Computed values

r²SCAN+rVV10 gives Br-covered ZrN(100) at a coverage of 14.3 Br atoms/nm², starting from the clean surface (surface area of 0.84 nm² per cell) (remark: a rebuilt layer, which a real surface needn't reach; from a provisional projection; its electronic state is in doubt) an average ICOHP of uncleaved zirconium–nitrogen back bonds before the surface is modified (raised surface Zr with 4 added Br attached) of -3.58 eV and an average ICOHP of the intact Zr–N back bonds after modification for a lifted surface Zr atom bonded to 4 added Br of -5.85 eV.